DFT results

At the PBEsol ΔSCF on r2SCAN+rVV10 geometries level, a surface Ni atom (bonded to H and 4 Si, and to Si of the adsorbate; 0.2 Å above the adsorbate-free surface's top heavy atom; one of 2 alike) beside intact adsorbed trisilylamine on pristine NiSi(010) in the Pnma setting with b as the smallest lattice parameter (coverage 0.89 × 10¹⁴ cm⁻²) (remark: its lab check passed, but had no case like this; the thin slab distorts; the surface is metastable, as it has a lower form; partly dissociated, with a bond stretched by over 18%; its calibration, in a metal, may not carry over; at best metastable, as a reacted form is lower) shows a core-level Ni 2p3/2 binding energy (from the Fermi level, calibrated to one measured line) of 853.67 eV.